Calculations on cubic Re3Si (Fm-3m) with HSEsol yield a theoretical band gap of 0.00 eV.

Calculations on monoclinic Ga4N2PAs (Cm) with WC yield a theoretical band gap of 0.00 eV.

With LAK, we obtain for tetragonal Ba4SbTe2I (I4/mmm) a theoretical band gap of 1.01 eV.

With LDA (VWN), we obtain for Ta2NbMo3 (I4/mmm) a theoretical band gap of 0.00 eV.

Calculations on rhombohedral MgMnRh2 (R-3m) with PBEsol yield a theoretical band gap of 0.00 eV.

Calculations on tetragonal Lu2NiAl4Si2 (I4/mmm) with HSE06 yield a theoretical band gap of 0.00 eV.

With r2SCAN0, we obtain for tetragonal SbGaO2Se (P4mm) ((001) in-plane biaxial strain of +1.5%, no out-of-plane cell relaxation) a theoretical band gap of 2.34 eV.

Calculations on trigonal Al2BN2P (P3m1) with r2SCAN-L yield a theoretical band gap of 0.00 eV.